Computed values

According to r²SCAN, N on O's site in amorphous In-Ga-Zn oxide (In:Ga:Zn = 1:2:1) (at an O site originally bonded to Ga at 1.84 Å, Ga at 1.87 Å, Zn at 2.33 Å) (remark: a learned potential made the glass; not checked against measurements, and a related check on crystals missed; one site in one model) has a (−/+) thermodynamic transition level above the valence band edge of 0.89 eV.
According to HSE06, the Ru_i defect in monoclinic HfO2 (remark: a lower state may be missing; less sure for a partly filled d or f shell; the host's gap may be too narrow; this method missed its lab check) has a (3+/4+) thermodynamic transition level above the valence band edge of 0.97 eV, a (3+/4+) thermodynamic transition level below the conduction band edge of 4.71 eV, a (2+/3+) thermodynamic transition level above the valence band edge of 1.82 eV, a (2+/3+) thermodynamic transition level below the conduction band edge of 3.86 eV, a (+/2+) thermodynamic transition level above the valence band edge of 2.67 eV and a (+/2+) thermodynamic transition level below the conduction band edge of 3.01 eV.
According to HSE06, the Fe_Al defect in zinc-blende AlSb (remark: spin-orbit coupling matters here, and is left out; less sure for a partly filled d or f shell; this method missed its lab check) has a (−/0) thermodynamic transition level above the valence band edge of 0.32 eV and a (−/0) thermodynamic transition level below the conduction band edge of 1.44 eV.
At the r2SCAN with HSE06 band edges level, Ta on Ga's site in CuAu-ordered GaAlAs2 in P-4m2 (an ordered alloy) (remark: spin-orbit coupling matters here, and is left out; less sure for a partly filled d or f shell) shows a (+/2+) thermodynamic transition level above the valence band edge of 0.34 eV, a (+/2+) thermodynamic transition level below the conduction band edge of 1.51 eV, a (0/+) thermodynamic transition level above the valence band edge of 0.85 eV and a (0/+) thermodynamic transition level below the conduction band edge of 1.00 eV.
According to HSE06, the Fe_Al defect in wurtzite AlN (minimum-energy configuration at every charge state) (remark: not checked against measurements) has a (0/+) thermodynamic transition level above the valence band edge of 0.43 eV, a pressure derivative of the (+1/0) level position above the valence-band maximum of 9 meV/GPa and a d[E_C − ε(+1/0)]/dP of 35 meV/GPa.
According to HSE06, the Zn_Zr defect in ZrO2 in P42/nmc (remark: the host's gap may be too narrow) has a (2−/0) thermodynamic transition level above the valence band edge of 1.65 eV and a (2−/0) thermodynamic transition level below the conduction band edge of 4.09 eV.
According to HISS, the Ag_Si-H_i associate in diamond cubic Si in Fd-3m (net magnetization 1 μB (q = -1), 0 μB (q = -2)) (remark: this level is far from its measurements; this method missed its lab check) has a (2−/−) thermodynamic transition level above the valence band edge of 1.38 eV and a (2−/−) thermodynamic transition level below the conduction band edge of 0.04 eV.
According to HSE06, interstitial vanadium inside the layer in free-standing monolayer 2H-MoTe2 (remark: the defect holds the carrier little better than the perfect sheet does; such values missed their lab check) has a (−/0) thermodynamic transition level above the valence band edge of 1.44 eV, a (−/0) thermodynamic transition level below the conduction band edge of 0.13 eV, a vacuum-referenced (0/-1) charge transition level of -3.78 eV, a (2−/−) thermodynamic transition level above the valence band edge of 1.87 eV, a (2−/−) thermodynamic transition level below the conduction band edge of -0.30 eV and a vacuum-referenced (-1/-2) charge transition level of -3.35 eV.